a single Sb adatom on monolayer 1T-PtSe2 by r2SCAN+rVV10 → shortest distance to an Se atom at the most stable adsorption site 2.54 Å, height above the topmost atom of the clean surface at the most stable adsorption site 1.35 Å, net Bader charge at the lowest-energy adsorption site 0.63 e, size of the adatom's Hirshfeld spin moment at its lowest-energy binding site 0.53 μ_B